Simulation summary

| Compound | Case | Functional | Remark | Result |
|---|---|---|---|---|
| the aqueous oxidation of the Si-Si bond of SiHF-Si on an edge of a ten-atom cage cut from silicon and capped with H, as on a (100) face (a cluster model of silicon) by H2SO5 | 3 further explicit waters, etchant at 1 mol/L, its parts already together, multistep oxidation | ωB97M-V/SMD//B3LYP-D4 | this method missed its lab check | E_elec(RC) rel. to isolated reactants -29.0 kJ mol⁻¹; ΔE_elec of TS1 (Si–O formation, H transfer) vs. separated reactants 34.4 kJ mol⁻¹; electronic energy of the adduct intermediate relative to the separated reactants 28.5 kJ mol⁻¹; second-TS electronic energy referenced to the separated reactants, Si-O forms, Si-Si breaks, O-O breaks and H transfer 32.8 kJ mol⁻¹; electronic energy ΔE of the product complex referenced to the free reactants -544.9 kJ mol⁻¹ |
| F⁻ attack on a TaO(OH)₂-OTaO(OH)₂ cluster representing Ta₂O₅ with Ta–O bond rupture in aqueous medium | 4 added explicit waters, c(etchant) = 1 mol/L, via initial addition of the new group to the metal | ωB97M-V/SMD//B3LYP-D4 | this method missed its lab check; includes the metal's uptake of water; the metal may hold too few waters; forms with a further bridge, which can be much lower, were left out | E_elec(RC) rel. to isolated reactants -171.4 kJ mol⁻¹; electronic energy of the first transition state (Ta-F bond formation) relative to the separated reactants -152.3 kJ mol⁻¹; electronic energy of the first intermediate (bond intact, new non-water ligand on the metal) relative to the separated reactants -210.2 kJ mol⁻¹; relative electronic energy of TS2 (2 H transfers, separated reactants as zero) -144.9 kJ mol⁻¹; ΔEel of INT2 vs. separated reactants (scissile bond intact, new non-aqua ligand on the metal) -195.5 kJ mol⁻¹; electronic energy of the tantalum–oxygen bond cleavage transition state (TS3) referenced to the infinitely separated reactants -148.7 kJ mol⁻¹ |
| Si–N bond-breaking reaction between HF₂⁻ and a cluster mimicking silicon nitride (SiF₃-N(SiH₃)₂) under aqueous conditions | extra explicit waters: 2, etchant: 1 M, mechanism: associative | ωB97M-V/SMD//B3LYP-D4 | this method missed its lab check | E_elec(RC) rel. to isolated reactants -29.6 kJ mol⁻¹; ΔE_elec of TS1 (Si–F formation, H transfer) vs. separated reactants -30.3 kJ mol⁻¹; electronic energy of the first intermediate (adduct) relative to the separated reactants -85.2 kJ mol⁻¹; ΔE(TS2) relative to separated reactants, Si-F bond formation with H transfer -64.3 kJ mol⁻¹; electronic energy of the second intermediate (adduct) relative to the isolated reactants -78.9 kJ mol⁻¹; relative electronic energy of TS3 (transfer of 2 H, separated reactants = 0) -58.8 kJ mol⁻¹ |
| aqueous Si-Ge scission with NH₂O⁻ as the etching species (SiH(OH)₂-GeH₃ cluster for SiGe) | extra explicit waters: 3, etchant: 1 M, mechanism: associative | ωB97M-V/SMD//B3LYP-D4 | this method missed its lab check | E_elec(RC) rel. to isolated reactants -89.2 kJ mol⁻¹; electronic energy of the first transition state (Si-O bond formation) relative to the separated reactants -59.7 kJ mol⁻¹; electronic energy of the first intermediate (adduct) relative to the separated reactants -82.4 kJ mol⁻¹; electronic energy of the silicon–germanium bond cleavage transition state (TS2) referenced to the infinitely separated reactants -72.0 kJ mol⁻¹; Eel(INT2, bond cleaved, new group on the center) − Eel(separated reactants) -110.3 kJ mol⁻¹; electronic energy of the third saddle point (H transfer) relative to the separated-reactant limit -86.7 kJ mol⁻¹ |
| cleavage of the Si–O bond in the oxynitride cluster model Si(NH₂)₃–OSiH₃ of silicon oxynitride by F⁻ and NH₄⁺ in water | microsolvated by 3 additional H2O, c(preassociated etchant) = 1 mol/L, associative path | ωB97M-V/SMD//B3LYP-D4 | this method missed its lab check | E_elec(RC) rel. to isolated reactants -36.3 kJ mol⁻¹; ΔE_elec of TS1 (Si–O formation, H transfer) vs. separated reactants -6.6 kJ mol⁻¹; electronic energy of the first intermediate (adduct) relative to the separated reactants -74.8 kJ mol⁻¹; TS2 electronic energy (H transfer, vs. free reactants) -50.6 kJ mol⁻¹; electronic energy of the second intermediate (adduct) relative to the isolated reactants -94.2 kJ mol⁻¹; electronic energy change from the separated reactants to the third transition state, in which a new Si–F bond is formed -52.4 kJ mol⁻¹ |
| NH₄⁺-assisted Si–O cleavage by aqueous HF₂⁻ in the Si(OSiH₃)(OH)F-OSiH₃ model of SiO₂ | microsolvated by 3 additional H2O, c(preassociated etchant) = 1 mol/L, associative path | ωB97M-V/SMD//B3LYP-D4 | this method missed its lab check | E_elec(RC) rel. to isolated reactants -35.4 kJ mol⁻¹; electronic energy of the first transition state (Si-F bond formation) relative to the separated reactants -44.0 kJ mol⁻¹; electronic energy of the first intermediate (adduct) relative to the separated reactants -63.7 kJ mol⁻¹; electronic energy of the second intermediate (adduct) relative to the isolated reactants -40.4 kJ mol⁻¹; electronic energy of the silicon–oxygen bond cleavage transition state (TS3) referenced to the infinitely separated reactants -29.5 kJ mol⁻¹; electronic energy ΔE of the product complex referenced to the free reactants -73.0 kJ mol⁻¹ |
| the aqueous cleavage of the Mo-N bond of MoO2(OH)-NHMoO2OH (a cluster model of the oxidised surface of a nitride of Mo) by HCl | 3 further explicit waters, etchant at 1 mol/L, its parts already together, a path on which the metal first binds the new group | ωB97M-V/SMD//B3LYP-D4 | this method missed its lab check; includes the metal's uptake of water; the metal may hold too few waters; forms with a further bridge, which can be much lower, were left out | E_elec(RC) rel. to isolated reactants -106.9 kJ mol⁻¹; electronic energy of the first transition state (Mo-Cl bond formation) relative to the separated reactants -81.5 kJ mol⁻¹; electronic energy of the uncleaved intermediate with a new non-water group attached to the metal, relative to the sum of the isolated reactant energies -105.8 kJ mol⁻¹; electronic energy ΔEel of the second TS (H transfer with rupture of the Mo–N bond) referenced to the infinitely separated reactants -73.8 kJ mol⁻¹; electronic energy ΔE of the product complex referenced to the free reactants -164.0 kJ mol⁻¹ |
| neutral aqueous hydrolysis of Zn(OH)(H₂O)₂–SeH (a cluster mimicking ZnSe) at the Zn–Se bond | +3 explicit H2O, pure H2O, hydrolysis | ωB97M-V/SMD//B3LYP-D4 | this method missed its lab check; includes the metal's uptake of water; the metal may hold too few waters | E_elec(RC) rel. to isolated reactants -69.3 kJ mol⁻¹; electronic activation energy ΔE‡ for breaking the Zn–Se bond, referenced to infinitely separated reactants -16.7 kJ mol⁻¹; electronic energy ΔE of the product complex referenced to the free reactants -19.4 kJ mol⁻¹ |